Calculated properties

crystal & system & method & remark & shortest Zr–Zr nearest-neighbor distance [Å] & shortest d(Zr–Ru) [Å] & shortest Ru–Ru nearest-neighbor distance [Å] \\
\hline
amorphous Ru65Zr35 & melt-quenched & PBEsol & a learned potential made the glass & 2.82 & 2.42 & 2.33 \\